Computed values

formula & system & theory & remark & result \\
\hline
aqueous Si-O scission with F⁻ as the etching species (Si(OH)2F-OSi(OH)3 cluster for SiO2) & 1 M etchant, 4 more waters treated explicitly, associative channel & LC-ωPBE-D3(BJ)/SMD//B3LYP-D4 & this method missed its lab check & Gibbs energy barrier at 25 °C (largest rise from the reactants or any minimum reached first) 66.8 kJ/mol; log10 of the Eyring rate per bond in s⁻¹ (25 °C, 1 mol/L of etchant) 1.1 \\
the aqueous cleavage of the Si-H bond of Si(SiH3)F2-H (a cluster model of silicon) by NH2O⁻ & 3 further explicit waters, etchant at 1 mol/L, an alternative to the lowest path found, associative path & r²SCAN-D4/SMD//B3LYP-D4 & this method missed its lab check; rough, as a constrained structure stands in for a saddle & Gibbs energy barrier at 25 °C (largest rise from the reactants or any minimum reached first) 39.8 kJ/mol \\
oxidation of the Ge–Ge bond in the germanium cluster model GeH2(GeH3)–GeH3 by HO2⁻ in aqueous solution & concerted oxidation with 2 additional explicit waters, etchant concentration 1 mol L⁻¹ & r²SCAN-D4/SMD//B3LYP-D4 & this method missed its lab check; ωB97M-V's barriers for Ge and SiGe are far above those from measured etch rates & Gibbs energy barrier at 25 °C (largest rise from the reactants or any minimum reached first) 78.3 kJ/mol; log10 of the Eyring rate per bond in s⁻¹ (25 °C, 1 mol/L of etchant) -0.9 \\
anionic HF2⁻ etching of the In-O bond of the In(OH)2(H2O)-OZn(OH)(H2O)2 cluster (model of an In, Ga, Zn or Sn oxide, e.g. IGZO or ITO) in water & explicit solvation by 3 extra H2O, etchant conc. 1 M, alternate mechanism to the lowest found, via initial addition of the new ligand to the metal & r²SCAN-D4/SMD//B3LYP-D4 & this method missed its lab check; the metal has fewer neighbors than in many solids, so may react far more easily than its film; the metal may hold too few waters; ωB97M-V's barriers on metals are below measured ones; forms with a further bridge, which can be much lower, were left out & Gibbs energy barrier at 25 °C (largest rise from the reactants or any minimum reached first) 30.8 kJ/mol \\